Simulation summary

NiMn2S4 (C2/m) by DFT-LDA (remark: not the ground state) → density of states within about 0.2 eV of the Fermi level 0.768 states/eV per atom, spin polarisation near the Fermi level -10.19 %, largest spin moment on one atom 0.756 μB